As measured, AlP (zincblende, F-43m) has a band gap of 2.45 eV (298 K, indirect). Calculations on B8 AlP with GGA-PBEsol yield a calculated energy band gap of 0.0 eV. Calculations on ordered CdSe₀.₅Te₀.₅ [P3m1, trigonal] with r²SCAN yield a formation energy of -0.6 eV atom⁻¹. Calculations on RbScTe2 [R-3m] with HSE yield a calculated direct gap E_g,dir of 2.285 eV and a hole eff. mass (directional harmonic avg.) of 0.308 m_0. Calculations on ZnCuNiSr [R3m, rhombohedral] with MACE-MPA-0 (machine-learned potential) yield a volume of 21 A^3/atom. With MACE-MPA-0 (machine-learned potential), we obtain for Sn₂MgBaO₆ [R3, rhombohedral] a lowest zone-center optical phonon frequency (negative if imaginary) of 115.2 cm⁻¹. With GGA-PBEsol, we obtain for In₂AgPt₃ [P4/mmm, tetragonal] a DOS within ~0.2 eV of E_F of 0.393 states/eV per atom, a VRH shear modulus G of 35.94 GPa, a polycrystalline Young's modulus (Hill) of 100.8 GPa, an elastic modulus C11 of 193.8 GPa, an elastic modulus C12 of 157.7 GPa and an elastic modulus C13 of 162.2 GPa. With revTPSS, we obtain for scheelite-type YVO4 [I41/a] (remark: doubtful) an average electron effective mass of 2.98 m_0. Calculations on GaCdBi2 [Fm-3m] with LAK yield a formation energy of 0.3 eV atom⁻¹. With r²SCAN, we obtain for Sc₂Se₃ [Fddd, orthorhombic] (-1.5% uniaxial deformation along [001]) a longest Se bond length in the first coordination shell of 2.727 Å and an average transverse strain of 0.345 %. With r²SCAN+rVV10, we obtain for CdGe₂Br₆ [C2/m, monoclinic] a volume of 29 A^3/atom. Calculations on vacancy-ordered double perovskite Rb₂SeBr₆ [Fm3̄m, cubic] (under 8 GPa pressure) with PBEsol+D3 yield a calculated energy band gap of 1.1 eV. With r²SCAN, we obtain for Al₃In₃As₄P₂ [Cm, monoclinic] (under 1.5 GPa pressure) a volume of 24 A^3/atom.